Task: estimate the r2SCAN+rVV10 result for TiAuAl₂ (101) in P4/mmm.
Answer: work function 4.32 eV

Task: estimate the r²SCAN result for Co₁₉Si₈B₄ (110) in C2 (remark: on the Co side of (110), next to Co).
Answer: barrier to splitting adsorbed H2O in r2SCAN 0.58 eV, transition-state energy for splitting H2O in r2SCAN -0.05 eV and energy of H2O's fragments side by side in r2SCAN -1.36 eV

Experimentally, Na2MoO4 (Fd-3m) has an optical gap of 4.57 eV (absorption edge from [F(R)hv]^2 plot, UV-Vis diffuse reflectance).
Task: estimate the G0W0 with spin-orbit coupling result for spinel sodium molybdate.
Answer: calculated band gap 7.47 eV

Task: estimate the GGA-PBEsol result for Rh₂Pd₁₃ in P3̄m1.
Answer: energy of formation 0.01 eV per atom

Task: estimate the r²SCAN result for Hf2ZrFe9 in R-3m.
Answer: shear modulus 92 GPa and Young's modulus 232 GPa

Q: What does r²SCAN give for Sc₅SbTe₄ in I4/m?
A: The net moment is 0.00 μB per atom.

Task: estimate the r2SCANh result for Sc16Mo7SeO48 in Fmmm.
Answer: calculated band gap 2.94 eV

Q: What does r2SCAN+rVV10 give for the (100) surface of BiSc3S6 in P21/m?
A: The surface energy is 0.75 J/m².